Calculated properties

* SbBO3 (Cc): r2SCAN and r2SCAN+rVV10 static ε_r 7.7
* NaGe2N3 (Cmc21): DFT (r2SCAN) highest linear electro-optical (Pockels) coefficient 0.74 pm/V, largest EO figure of merit n³r 8.01 pm/V, maximum n³r/ε with ε along the applied field 0.84 pm/V
* Pb2(PO4)I (P21/c): DFT (r2SCAN) ν of the strongest IR band 964 cm^-1, absolute infrared intensity of the most intense band 1186 km/mol, total IR intensity 5989 km/mol, maximum polar-mode LO frequency ω_LO 1088 cm^-1
* Sb2AsTe (R-3m): PBEsol + SOC intraband plasma frequency Ω_p 9.0 eV, ⟨v_F²⟩^(1/2) 1.17 ×10⁶ m/s, spin-summed density of states at the Fermi energy 0.60 per eV per atom, Eliashberg coupling constant λ 1.09, transport EPC parameter 1.32, energy below which phonons contribute 50% of the transport coupling constant λ_tr 9.5 meV
* CaIn2As2 (R-3m), conduction-band electrons: HSE06 + SOC Seebeck coefficient (1e+18 cm⁻³ doping, 900 K) -262 uV/K, Seebeck coefficient (1e+19 cm⁻³ doping, 900 K) -282 uV/K, Seebeck coefficient (1e+20 cm⁻³ doping, 900 K) -163 uV/K
* Ruddlesden–Popper NaPrTiO4: DFT (r2SCAN) ν of the strongest IR band 326 cm^-1, absolute infrared intensity of the most intense band 2568 km/mol, total IR intensity 7291 km/mol, maximum polar-mode LO frequency ω_LO 916 cm^-1
* InIrSe3 (R-3), conduction-band electrons: HSE06 + SOC Seebeck coefficient (1e+18 cm⁻³ doping, 600 K) -350 uV/K, Seebeck coefficient (1e+19 cm⁻³ doping, 600 K) -173 uV/K, Seebeck coefficient (1e+20 cm⁻³ doping, 600 K) -89 uV/K
* Sc2CF2 (P-3m1): r2SCAN+rVV10 Sc–F nearest-neighbor distance 2.19 angstrom, Sc–C nearest-neighbor distance 2.28 angstrom
* HfAuIn (F-43m): DFT (r2SCAN) one-dimensional √⟨u²⟩ for In at 0 K 3.5 pm, one-dimensional √⟨u²⟩ for In at 300 K 7.4 pm, one-dimensional √⟨u²⟩ for Hf at 0 K 3.0 pm, one-dimensional √⟨u²⟩ for Hf at 300 K 6.7 pm, one-dimensional √⟨u²⟩ for Au at 0 K 2.9 pm, one-dimensional √⟨u²⟩ for Au at 300 K 6.9 pm
* BaSr5O6 (C2/m): DFT (r2SCAN) Ba RMS displacement per axis at 0 K 0.036 angstrom, Sr RMS displacement per axis at 0 K 0.040 angstrom, O RMS displacement per axis at 0 K 0.063 angstrom
* CrSnAsO6 (P42nm): r2SCAN+U calculated electronic band gap 2.26 eV
* Zn2SeS (P3m1), at 300 K: DFT (r2SCAN) phonon thermal conductivity along the a axis 18 W/mK, b-axis lattice thermal conductivity 18 W/mK, κ_L along c 18 W/mK
* TlNdMo2O8 (P4/nnc): DFT (r2SCAN) Tl RMS displacement per axis at 0 K 0.048 angstrom, Nd RMS displacement per axis at 0 K 0.033 angstrom, Mo RMS displacement per axis at 0 K 0.036 angstrom, O RMS displacement per axis at 0 K 0.064 angstrom
* Ca2MnTa2O8 (C2/c): r2SCAN+U highest phonon frequency ω_max 816 cm^-1, ω_LO,max at Γ 816 cm^-1, average phonon frequency 345 cm^-1, Debye temperature from the mean phonon frequency 662 K, largest phonon band gap 0 cm^-1, zero-point energy 64.2 meV/atom
* Mg3TeSe2 (Cc), at 300 K: r2SCAN+rVV10 median phonon MFP for thermal transport 110 nm, median speed of heat-carrying phonons 2.2 km s⁻¹, median phonon scattering time for heat-carrying modes 47 ps
* Ca4SbPO (I4mm), conduction-band electrons: HSE06 + SOC Seebeck coefficient (1e+18 cm⁻³ doping, 900 K) -514 uV/K, Seebeck coefficient (1e+19 cm⁻³ doping, 900 K) -319 uV/K, Seebeck coefficient (1e+20 cm⁻³ doping, 900 K) -150 uV/K